Crystal; Space group; Case; Functional; Remark; Result
LaZn2SnAs; No. 129; -; GGA-PBEsol; -; V/N 22 A^3/atom
GeZr2O6; No. 21; -; rigid-ion Morse (force field); -; "G_H 7.88 GPa; polycrystalline Young's modulus (Hill) 22.94 GPa"
HfNbO4; No. 4; -; GGA-PBE; -; N(E) within ~0.4 eV of E_F 0.469 states/eV per atom
Mg2N2O7; C2/m; -; GGA-PBEsol; -; theoretical energy gap 0.3 eV
zinc blende Si0.5Ge0.5; -; sheared by +1.12% between the [110] and [001] axes; PET-OMat-S (machine-learned potential); -; "strain energy 0.573 meV atom⁻¹; τ_shear 0.739 GPa"
HgSiSb2; No. 160; 4.5 GPa; GGA-PBE; -; "unit-cell parameter a 4.370 angstrom; unit-cell edge length c 21.42 angstrom; density 6.640 g cm⁻³; avg. NN distance r_NN 2.605 angstrom; shortest Sb–neighbor distance in the first coordination shell 2.521 angstrom; distance from Sb to its farthest first-shell neighbor 2.763 angstrom"
CaMgO2 (calcium magnesium oxide); No. 123; -; r2SCAN+D4; -; theoretical energy gap 3.9 eV
HfMoN2; P-6m2; -; MACE-MPA-0 (machine-learned potential); without LO-TO splitting; highest optical phonon frequency at Γ 437 cm^-1